- RhGe(001) (space group Pnma, no. 62), 9.7 Å thin film: DFT (r2SCAN) work function 4.65 eV
- Zr4CrZn3(110) (space group P4/mmm, no. 123), 6.9 Å thin film: HISS (remark: doubtful) work function 4.10 eV